Experiment gives Ni2Si (Pnma) a work function of 4.79 eV (polycrystal). Within HSE06, the (010) surface plane of nickel silicide (Ni2Si) (space group Pmmn) (3.8 Å film) is found to have a work function of 5.00 eV.
Within SCAN+rVV10, a (0001)-oriented film of Rh2In3 intermetallic (about 11 Å thick, with Al for the outermost In) is found to have a work function of 4.77 eV.